Computed values

Compound & Space group & Theory & Remark & Electron effective mass [m_e] \\
\hline
orthorhombic TiMgCu2S2Se2 & Fmm2, orthorhombic & PBEsol & doubtful & 0.72 \\
KBaBiI6 & P312 & PBEsol & doubtful: two programs disagree under PBEsol & 1.17 \\
KCa4Sb3 & P4/mmm & r²SCAN & - & 0.66 \\
K2CdSiSe4 & I-42m & HSE06 & - & 0.24 \\
hexagonal rubidium zinc antimonide RbZnSb & P-6m2, hexagonal & r²SCAN & - & 0.07 \\
tetragonal potassium aluminum thallium telluride K2AlTlTe4 & I-42m, tetragonal & BEEF-vdW & - & 0.37 \\
monoclinic GaYSi2O7 & C2, monoclinic & TASK & - & 0.54 \\
tetragonal sodium calcium bismuth oxide NaCa2BiO & P4/mmm, tetragonal & PBEsol & - & 0.12 \\